Task: estimate the LDA result for an Ag atom occupying a Hg lattice site in HgBa<sub>2</sub>CuO<sub>4</sub> (#123) (1 in 4).
Answer: energy of substitution 0.55 eV

Q: What does r2SCAN+D3(BJ) give for Se substituting for As in SrCu4As2 (R-3m) (1 in 8)?
A: The energy of substitution is -0.07 eV.

Task: estimate the PBE+rVV10L result for a Sb atom occupying a Sn lattice site in 2H-tin(IV) sulfide (under -1.6% of biaxial strain in the (0001) plane, 1 in 18) (remark: doubtful: it includes the strain energy of another functional's geometry).
Answer: energy of substitution 1.11 eV

Task: estimate the PET-OMat-S+D3(BJ) (machine-learned potential) result for a Bi atom occupying a Se lattice site (site 1 of 4) in WSSe (#156) (1 in 12).
Answer: energy of substitution 1.97 eV

Q: What does GGA-PBE give for a N atom occupying an O lattice site (site 3 of 3) in beta-gallia (#12) (1 in 18) (remark: doubtful: it includes the strain energy of another functional's geometry)?
A: The energy of substitution is 4.12 eV.

Task: estimate the SevenNet-l3i5 (machine-learned potential) result for a Zn atom occupying an Al lattice site (site 3 of 3) in BaSrAl<sub>8</sub> (#12) (1 in 24) (remark: doubtful).
Answer: energy of substitution -0.21 eV

Q: What does SevenNet-0 (machine-learned potential) give for a Sn atom occupying a Ru lattice site in rutile-type ruthenium oxide (1 in 8)?
A: The energy of substitution is -1.25 eV.

Q: What does SevenNet-l3i5 (machine-learned potential) give for Bi substituting for S in AgInSSe (R3m) (1 in 7)?
A: The energy of substitution is 1.24 eV.

Q: What does GGA-PBEsol give for a Mn atom occupying a Ti lattice site in TiAu<sub>4</sub> (#12) (1 in 6) (remark: doubtful: it includes the strain energy of another functional's geometry)?
A: The energy of substitution is 1.13 eV.

Q: What does GGA-PBE give for a Ti atom occupying a Ta lattice site in TaWSi<sub>4</sub> (#12) (1 in 6)?
A: The energy of substitution is -0.12 eV.

Q: What does r²SCAN give for an Al atom occupying a Cd lattice site (site 4 of 4) in MgCd<sub>4</sub>ZnTe<sub>6</sub> (#8) (1 in 12) (remark: doubtful: it includes the strain energy of another functional's geometry)?
A: The energy of substitution is 1.18 eV.

Task: estimate the r²SCAN result for a Ni atom occupying a Sc lattice site in CsCl-type ScAl (1 in 16).
Answer: energy of substitution 0.55 eV